DFT results

With optB88-vdW//r2SCAN+rVV10, we obtain for the reaction O-[C4H12NSi]* + HfCpCl3 → O-Hf(C5H5)Cl2* + [C4H12NSi]Cl (HfCpCl3 = trichloro(cyclopentadienyl)hafnium) at a full inhibitor layer of bis(dimethylamino)dimethylsilane (bound by SiMe2(NMe2)2 + H* → SiC4H12N* + C2H7N; 2.1 per nm²), less one molecule per cell, on OH-terminated amorphous SiO₂ (4.1 OH nm⁻²) (A = 1.45 nm² per cell) (remark: not checked against measurements; one patch of a glass that a learned potential made; the reference layer relaxed to a lower form; the slab has a lower form) an apparent activation energy relative to the separated reactants of 0.82 eV, an E_a from the adsorbed state of 1.76 eV, an E(adsorbed products) − E(separated reactants) of -0.19 eV and a reaction energy including product desorption, relative to the separated reactants of 0.30 eV.